{"formula": "trigonal CaMg8Y3", "sg": "P3m1, #156", "xc": "r2SCAN+D3(BJ)-ATM", "density of states within about 0.4 eV of the Fermi energy [states/eV per atom]": 0.856}